Calculated properties

compound	space group	case	functional	remark	result
rhombohedral bismuth iodide	-	holes	HSE06 + SOC	-	thermoelectric power at room temperature and a carrier density of 1e+18 cm⁻³ 671 μV/K; thermoelectric power at room temperature and a carrier density of 1e+19 cm⁻³ 473 μV/K; thermoelectric power at room temperature and a carrier density of 1e+20 cm⁻³ 275 μV/K; thermoelectric power at room temperature and a carrier density of 1e+21 cm⁻³ 83 μV/K
Ca5V3O13	P63/m	-	r²SCAN	-	spontaneous polarization 0.0 μC/cm²
Cr2CoSeS3	Imm2, #44	temperature: 600 K	r²SCAN	-	phonon thermal conductivity along the a axis 8.2 W/mK; lattice thermal conductivity κl in the b direction 8.3 W/mK; κL along c 7.6 W/mK
CuCaP	P63/mmc, #194	electrons	r2SCAN + SOC	The undoped crystal's own electrons and holes change the coefficient by 10 μV/K or more up to 10²⁰ per cm³ at 300 K, up to 10²¹ at 600 K and up to 10²¹ at 900 K, and the second set's often at heavier doping and lower temperature too. Those values, of which some even have their sign reversed, hang on the overlap, and on giving electrons and holes the same relaxation time. r2SCAN can close a real gap. HSE06 gives these bands a gap of 0.40 eV	peak τ-scaled power factor σS²/τ at room temperature 23 ×10¹⁰ W/(m K² s); peak τ-scaled power factor σS²/τ at 600 K 55 ×10¹⁰ W/(m K² s); peak τ-scaled power factor σS²/τ at 900 K 71 ×10¹⁰ W/(m K² s)
Ca5V3O12(O2)	P63/m	-	r²SCAN	-	magnetic moment 0.05 μB/atom
TiCa6O8	Fm-3m, #225	holes	r2SCAN + SOC	-	peak τ-scaled power factor σS²/τ at room temperature 21 ×10¹⁰ W/(m K² s); peak τ-scaled power factor σS²/τ at 600 K 34 ×10¹⁰ W/(m K² s); peak τ-scaled power factor σS²/τ at 900 K 36 ×10¹⁰ W/(m K² s)
Au2Nb3	I4/mmm, #139	-	PBEsol + SOC	-	relative increase in electrical resistivity with temperature at room temperature 0.36 % per K; specific electrical resistance at 77 K 4.3 μΩ cm; ρ_wire (8 nm, 300 K, best of three axes) 37 μΩ cm; current-weighted average electron MFP ⟨ℓ⟩ at room temperature 5.4 nm; transport relaxation time τtr (Drude model, 300 K) 9.6 fs; electronic thermal conductivity from the Wiedemann–Franz law at room temperature 26 W/mK
Cu3VTeS3	R3m	-	r²SCAN	-	ΔE_hull 0.0 meV per atom; cohesive energy 4.05 eV/atom; volumetric mass density 4.64 g/cm^3; spin-orbit-corrected formation energy per atom -0.615 eV/atom
AlCuTeSe	I212121, #24	-	r²SCAN	-	phonon cut-off frequency ν_max 359 1/cm; ωLO,max at Γ 358 1/cm; average phonon frequency ⟨ω⟩ 170 1/cm; equivalent Debye temperature for the first phonon frequency moment 326 K; maximum phonon gap 117 1/cm; ZPVE 31.6 meV per atom
Be2PN3	Cmc21, #36	temperature: 600 K	r²SCAN	-	frequency ω at which the normalized cumulative κL reaches 50% 224 1/cm; frequency ω at which the normalized cumulative κL reaches 90% 511 1/cm
CdI2-type hafnium diselenide	-	holes	PBEsol on HSE06 bands + SOC	-	energy of the highest-frequency phonon mode 27 meV
magnesium tin nitride	I-42d, #122	-	r²SCAN	-	V/N 13.9 Å^3/atom
Na3Ca2TaO6	Fddd	electrons	HSE06 + SOC	-	peak τ-scaled power factor σS²/τ at room temperature under the constraint abs(S) ≥ 100 μV K⁻¹ 8.0 ×10¹⁰ W/(m K² s)
V5Rb3O14	P31m, #157	-	r²SCAN	-	stiffness matrix element C11 132 GPa; stiffness matrix element C12 70.5 GPa; stiffness matrix element C13 21.7 GPa; stiffness matrix element C33 25.7 GPa; stiffness matrix element C44 17.4 GPa; stiffness matrix element C15 -1.1 GPa
GaBiO3	R3c, #161	-	r²SCAN	signs depend on the cell's orientation	second harmonic generation (SHG) coefficient d31 -7.55 pm/V; second harmonic generation (SHG) coefficient d22 -3.57 pm/V; second harmonic generation (SHG) coefficient d33 -3.26 pm/V
Sn3W(PO4)6	R3	-	r²SCAN	-	mean on-site force constant Φii of Sn 474 N/m; mean on-site force constant Φii of W 789 N/m; mean on-site force constant Φii of P 1019 N/m; mean on-site force constant Φii of O 376 N/m